BP (boron phosphide) (space group P63/mmc), free-standing 2D crystal, 3 layers
functional: r2SCAN+rVV10
mean distance to the nearest neighbour: 1.849 Å
height between the outermost atoms: 7.373 Å
mean spacing of the layers: 3.686 Å

CoCr, film with its surfaces parallel to the (110) planes, about 9 Å thick ({100} on the underlying cubic axes), with Nb for the outermost Cr
functional: DFT-PBEsol
mean distance to the nearest neighbour: 2.439 Å
height between the outermost atoms: 7.585 Å
distance from a replaced site to the nearest atom of the rest of the film: 2.479 Å